Computed values

compound & space group & theory & spin-fluctuation repulsion parameter μₛ \\
\hline
yttrium scandium selenide YScSe₂ & R3̄m & DFT-LDA & 0.15 \\
BaSrGa2 & Amm2 & DFT-LDA & 0.68 \\
ScCo intermetallic & Pm3̄m & DFT-LDA & 0.50 \\
A15 Mo3Si & Pm-3n & DFT-LDA & 0.06 \\
InPb₃ intermetallic & Pm3̄m & DFT-LDA & 0.06 \\